Simulation summary

formula & system & functional & remark & result \\
\hline
initially bare 4H-SiC(11-20), after adsorbing 29.8 O per nm² & reaction O(g) → O(surface), 1.07 nm² cell & HSE06//r²SCAN+rVV10 & r2SCAN+rVV10 missed its lab check on metals; a rebuilt layer, which a real surface needn't reach & mean reaction energy between zero coverage and this coverage -6.08 eV \\
Ge(100)-(2×1):H (one H per dimer atom) with 6.3 O per nm² adsorbed & reaction 1/2 O2(g) → O(surface), surface area of 1.28 nm² per cell & rev-vdW-DF2//r²SCAN+rVV10 & r2SCAN+rVV10 missed its lab check on metals; a rebuilt layer, which a real surface needn't reach & mean reaction energy between zero coverage and this coverage -2.62 eV; avg. reaction energy, initial coverage 3.1 nm⁻², final coverage as stated -2.62 eV \\
F-terminated Si(111) (one F per top Si atom) with 6.9 F per nm² additionally adsorbed & reaction F(g) → F(surface), surface area of 1.15 nm² per cell & r²SCAN+rVV10 & this method missed its lab check on metals; a rebuilt layer, which a real surface needn't reach & mean reaction energy between zero coverage and this coverage -4.82 eV \\
initially bare CoSi2(111), ending in a Si-Co-Si trilayer, after adsorbing 8.2 O per nm² & reaction O(g) → O(surface), 1.10 nm² cell & r²SCAN+rVV10 & not checked against measurements; a rebuilt layer, which a real surface needn't reach & mean reaction energy between zero coverage and this coverage -6.71 eV \\
Ag(111) + 20.8 H/nm² (adsorbed on the bare surface) & reaction H(g) → H(surface), surface area of 0.86 nm² per cell & rev-vdW-DF2//r²SCAN+rVV10 & r2SCAN+rVV10 missed its lab check; a rebuilt layer, which a real surface needn't reach & mean reaction energy between zero coverage and this coverage -2.07 eV \\
Au(111) + 4.6 O/nm² (adsorbed on the bare surface) & reaction 1/2 O2(g) → O(surface), surface area of 0.87 nm² per cell & r²SCAN+rVV10 & this method missed its lab check; a rebuilt layer, which a real surface needn't reach & mean reaction energy between zero coverage and this coverage -0.14 eV; avg. reaction energy, initial coverage 3.4 nm⁻², final coverage as stated -0.17 eV \\
GaN(10-10), with one NH2 on each top Ga and one H on each top N, after adsorbing 1.0 HCl per nm² & reaction HCl(g) → HCl(surface, split or whole), 0.99 nm² cell & rev-vdW-DF2//r²SCAN+rVV10 & not checked against measurements & mean reaction energy between zero coverage and this coverage -1.52 eV \\
initially bare hexagonal La2O3(0001), after replacing 0.8 O per nm² by 2 F each & reaction O(surface) + F2(g) → 2 F(surface) + 1/2 O2(g), 1.20 nm² cell & RPBE//r²SCAN+rVV10 & not checked against measurements & mean reaction energy between zero coverage and this coverage -4.93 eV \\
Rh(100) + 13.9 F/nm² (adsorbed on the bare surface) & reaction HF(g) → F(surface) + 1/2 H2(g), surface area of 1.15 nm² per cell & rev-vdW-DF2//r²SCAN+rVV10 & r2SCAN+rVV10 missed its lab check & mean reaction energy between zero coverage and this coverage 0.23 eV \\
initially bare Ru(10-10), after adsorbing 2.2 S per nm² & reaction S(g) → S(surface), 0.92 nm² cell & rev-vdW-DF2//r²SCAN+rVV10 & r2SCAN+rVV10 missed its lab check; r2SCAN+rVV10's magnetism here may be an artefact & mean reaction energy between zero coverage and this coverage -6.06 eV \\
Ir(100) + 0.9 Br/nm² (adsorbed on the bare surface) & reaction 1/2 Br2(g) → Br(surface), surface area of 1.18 nm² per cell & RPBE//r²SCAN+rVV10 & r2SCAN+rVV10 missed its lab check & mean reaction energy between zero coverage and this coverage -1.47 eV \\
ZrN (100) surface, bare before adsorption, with 28.6 × 10¹⁴ H atoms/cm² adsorbed & reaction 1/2 H2(g) → H(surface), surface area of 0.84 nm² per cell & r²SCAN+rVV10 & not checked against measurements; a rebuilt layer, which a real surface needn't reach & mean reaction energy between zero coverage and this coverage -0.10 eV; avg. reaction energy, initial coverage 19.1 nm⁻², final coverage as stated -0.11 eV \\